Within PBEsol, RhIr$_{2}$Al$_{4}$ intermetallic [#166] (in the RhCo$_{2}$Al$_{4}$ lattice) is found to have a ρ(300 K) of 10.1 μΩ cm.

Within PBEsol, CaPd$_{2}$Au$_{4}$ intermetallic [#139] is found to have a ρ(300 K) of 10.4 μΩ cm.

Within PBEsol, titanium zirconium niobium nitride (TiZr$_{3}$Nb$_{2}$N$_{6}$) [#187] is found to have a ρ(300 K) of 40.5 μΩ cm.

Mg$_{5}$Y$_{3}$ intermetallic [#139] was studied in r2SCAN, where its ρ(300 K) equals 39.7 μΩ cm.